Calculations on the reaction CoCp(CO)2* → CoCp(CO)* + CO* on Si-terminated CoSi2(111) precovered with 3.4 (Cp) per nm² (1.49 nm² cell) with rev-vdW-DF2 (remark: the barrier may be far too high, as the path may not begin at the reactant's lowest pose; the layer rearranges into a higher form than its reference, and a lower one may exist; the search may have missed a lower arrangement of the layer) yield a Co-C distance in the transition state (breaking bond) of 2.65 Å, a magnitude of the transition state's imaginary frequency (rigid slab) of 242 cm-1, a net Bader charge on the adsorbate in the transition state of -1.06 e and a zero-point correction to the forward barrier of -0.06 eV.